formula & system & functional & remark & result \\
\hline
otherwise H-terminated Ge(001)-(2×1) & reaction H* + Br* → HBr(g) (recombinative desorption) at the two atoms of one dimer (Ge-H and Sn-Br), 2.56 nm² surface cell & r2SCAN+rVV10 & not checked against measurements & reaction energy to the separated products 2.17 eV; reaction energy ΔE before by-product desorption, products adsorbed 1.86 eV; desorption energy of the gaseous product 0.31 eV \\
reaction Ir(EtCp)(cod)* + O* → Ir(cyclo[CCH2CH2CHCHCH2CH2CH])(EtCp)* + OH* on Ir(211) & cod: 1,5-cyclooctadiene & r2SCAN+rVV10//rev-vdW-DF2 & this method puts whole depositions too far uphill; an adsorbate's ring lies on the surface, and has nearly left its metal & reaction energy with each species adsorbed separately -1.41 eV \\
decomposition of SiI$_3$OCH$_3$* to SiI$_2$OCH$_3$* + I* over silicon-terminated NbSi$_2$(10-12) with preadsorbed oxygen (11.7 atoms/nm²) & surface cell area 1.53 nm² & optB88-vdW//rev-vdW-DF2 & not checked against measurements; the surface itself rearranges; the layer rearranges into a lower form than its reference; the layer rearranges into a higher form than its reference, and a lower one may exist; the layer has a lower arrangement that the search missed; may include a further rebuilding of the surface & reaction energy with each species adsorbed separately -1.21 eV \\
reaction HfCp2(NH)* → HfCp2* + NH* on Hf/N-terminated HfN(100) & - & rev-vdW-DF2 & this method puts whole depositions too far uphill; an adsorbate's ring lies on the surface, and has nearly left its metal & reaction energy with each species adsorbed separately 1.60 eV \\